Simulation summary

DFT (r2SCAN) gives a Ga dopant on a Pt site in Al2NiPt (space group I4/mmm, #139) (1 in 8) a substitution energy of 2.57 eV.
DFT (LDA) predicts that an In dopant on a Ge site (site 1 of 2) in HfGe2SiO8 (space group Pmmm, #47) (1 in 6) (remark: doubtful: it includes the strain energy of another functional's geometry) has a substitution energy of 2.25 eV.
revPBE predicts that a Cd dopant on an Au site in AuPd (space group R-3m, #166) (under +0.8% of biaxial strain in the (0001) plane ({111} on the underlying cubic axes), 1 in 16) (remark: doubtful: it includes the strain energy of another functional's geometry) has a substitution energy of -0.93 eV.
PET-MAD-S 1.6 (machine-learned potential) predicts that a W dopant on a Mo site in MoTiSi4 (space group F222, #22) (1 in 6) has a substitution energy of 0.49 eV.